Calculated properties

According to r²SCAN, CaGd2O4 (space group Pnma) has an effective electron mass in the b direction of 1.1 m0, a me* along c of 1.2 m0 and an effective mass of electrons along the crystallographic a axis of 1.5 m0. According to r²SCAN, Li4Al3Si3O12Cl (space group P-43n) has an EFG tensor eigenvalue Vzz for Li of 0.031 ×10²¹ V/m², an EFG asymmetry parameter η at the Li site of 0.00, a size of the Li NMR quadrupolar coupling CQ of 0.030 MHz, a highest pure quadrupole resonance frequency of lithium of 0.015 MHz, an EFG tensor eigenvalue Vzz for Al of -0.27 ×10²¹ V/m² and an EFG asymmetry parameter η at the Al site of 0.00. At the r²SCAN level, NaBe2InF8 (space group C2/m) shows an EFG tensor eigenvalue Vzz for Na of -2.13 ×10²¹ V/m², an EFG asymmetry parameter η at the Na site of 0.17, a size of the Na NMR quadrupolar coupling CQ of 5.35 MHz, a highest pure quadrupole resonance frequency of sodium of 2.69 MHz, an EFG tensor eigenvalue Vzz for Be of -0.46 ×10²¹ V/m² and an EFG asymmetry parameter η at the Be site of 0.18. According to r²SCAN, Sc3TiSb4 (space group Cmmm) has a 5p orbital population per Sb atom (occupied states) of 4.0 and an occupied Sb 5p band centre relative to EF of -2.83 eV. At the r²SCAN level, BaLaCuTiO6 (space group Pmma) shows an atomic volume of 12 A^3/atom. According to r²SCAN+rVV10, KSn2Se4 (space group Cm) has an electron effective mass me* at 2° from the (001) normal of 0.57 m0, an effective electron mass in the b direction of 0.75 m0 and an electron effective mass along a direction 2° from [100] of 0.86 m0. According to r²SCAN, Y2Ti2Si2C (space group I4/mmm) has an EFG tensor eigenvalue Vzz for Y of -5.97 ×10²¹ V/m², an EFG asymmetry parameter η at the Y site of 0.00, an EFG tensor eigenvalue Vzz for Ti of -11.8 ×10²¹ V/m², an EFG asymmetry parameter η at the Ti site of 0.01, a size of the Ti NMR quadrupolar coupling CQ of 70.6 MHz and a highest pure quadrupole resonance frequency of titanium of 15.1 MHz. At the r²SCAN level, Ti3NbSn2N2 (space group P3m1) shows a distance between the nearest titanium and nitrogen atoms of 2.07 Å, a distance between the nearest niobium and nitrogen atoms of 2.21 Å and a distance between the nearest titanium and tin atoms of 2.94 Å. At the r²SCAN level, Y2ScCBi (space group P4/mmm) shows an elastic stiffness C11 of 165 GPa, an elastic stiffness C12 of 30.8 GPa, an elastic stiffness C13 of 47.8 GPa, an elastic stiffness C33 of 183 GPa, an elastic stiffness C44 of 55.3 GPa and an elastic stiffness C66 of 42.7 GPa. At the r²SCAN+U level, CsTlPuCl6 (space group Cc) shows a Bader partial charge averaged over Cs sites of 0.89 e, a Bader partial charge averaged over Tl sites of 0.81 e, a Bader partial charge averaged over Pu sites of 2.27 e and a Bader partial charge averaged over Cl sites of -0.66 e. At the HSE level, AgRu2(P2O7)2 (space group P-1) shows a calculated bandgap of 0.2 eV. At the r²SCAN with spin–orbit coupling level, Rh2VSn (space group I4/mmm) shows an orbital moment of V for c-axis magnetisation of -0.018 μB and a local orbital moment on V for spin quantisation along the a axis of -0.003 μB. According to r²SCAN+rVV10, C18H11N3O2 (space group P1) has a 2p orbital population per C atom (occupied states) of 2.7, a band center ε_2p − E_VBM of occupied C states of -5.29 eV, a 1s orbital population per H atom (occupied states) of 0.7, a band center ε_1s − E_VBM of occupied H states of -6.13 eV, a 2p orbital population per O atom (occupied states) of 4.4 and a band center ε_2p − E_VBM of occupied O states of -4.23 eV. According to r²SCAN with spin–orbit coupling, Ba2MgB2S6 (space group C2/m) has a magnitude of the valence-band spin splitting of 0.00 meV, a k-linear spin-splitting coefficient of the valence band of 0.00 eV Å, an energy separation of the spin-split conduction bands of 0.00 meV and a spin-splitting parameter α of the conduction band of 0.00 eV Å. At the r²SCAN level, VWPd6 (space group P-6m2) shows a dNN(Pd–Pd) of 2.68 Å, a distance between the nearest vanadium and palladium atoms of 2.74 Å and a distance between the nearest tungsten and palladium atoms of 2.74 Å. According to r²SCAN+U, nickel titanium trioxide (NiTiO3) (space group P1) has an E_form of -2.5 eV/atom. Experiment gives NiTiO3 (R-3) a formation enthalpy of -287.35 kcal/mol (298 K). At the r²SCAN level, ReGe2 (space group C2/m) shows an E_form of 0.0 eV/atom. Experiment gives ReGe2 (phase not stated) a formation enthalpy of -8.37 kJ/mol (vapor-tension measurements). According to r²SCAN+rVV10, Fr3Rb2(O2)4 (space group C2/m) has a dNN(O–O) of 1.33 Å, a distance between the nearest rubidium and oxygen atoms of 2.73 Å and a distance between the nearest francium and oxygen atoms of 2.99 Å. At the r²SCAN level, Hf3Pd2AuAl3 (space group P-62m) shows a Hf-5d N(EF) per eV per Hf atom of 0.79, a Pd-4d N(EF) per eV per Pd atom of 0.17, an Au-5d N(EF) per eV per Au atom of 0.067 and an Al-3p N(EF) per eV per Al atom of 0.25. At the r²SCAN+U shifted to the HSE06 gap level, ZnFeAs2O7 (space group P2_1/c) shows a static index of refraction (electronic only) of 1.84, a high-frequency dielectric constant of 3.40, a real part of the complex refractive index at 589 nm of 1.88, a long-wavelength birefringence of 0.045, a birefringence value (Δn) at λ = 589 nm of 0.047 and a photon energy at which the direct absorption coefficient reaches 1 μm⁻¹ of 3.95 eV. According to r²SCAN+U, MgInCrO4 (space group P4_122) has a Bader partial charge averaged over Mg sites of 1.75 e, a Bader partial charge averaged over In sites of 1.86 e, a Bader partial charge averaged over Cr sites of 1.87 e and a Bader partial charge averaged over O sites of -1.37 e. According to r²SCAN, Nb4NiSi (space group I422) has a L* value of 79, a redness (a*) of -3, a CIELAB b* (+ yellow, − blue) of 2 and a chroma (C*ab) of 3. At the r²SCAN level, TaPd12Al3 (space group P4/mmm) shows an E_form of -0.6 eV/atom. At the r²SCAN level, LaCo4Ga8 (space group I4/mmm) shows a N(EF) of 0.52 per eV per atom.